[ωB97M-V//r²SCAN+rVV10] non-crystalline Si3N4 with 4.3 surface NH2 and 4.3 surface NH per square nanometer, reaction N-H* + Ru(chd)(CO)3 → N-Ru(CO)3(chd·H)* (Ru(chd)(CO)3 = tricarbonyl(1,3-cyclohexadiene)ruthenium), 1.16 nm² cell (remark: r2SCAN+rVV10 missed its lab check on barriers; a lower path may exist; its edge-sharing tetrahedra may be unusually reactive; one patch of a glass that a learned potential made; the slab has a lower form): activation energy E_a referenced to the adsorbed state = 2.53 eV, E_TS relative to the separated reactants = 1.67 eV